compound	space group	functional	atomic volume [Å3/atom]
U2TaN3	P63/mmc	DFT-r2SCAN	13.1
Li-Sr-Bi compound LiSrBi	Pnma	DFT-HSE06	28.9
strontium calcium manganese nitride (SrCaMnN3)	Cc	DFT-r2SCAN	15.2
zinc nickel oxide (ZnNi3O4)	R-3m	DFT-r2SCAN	9.2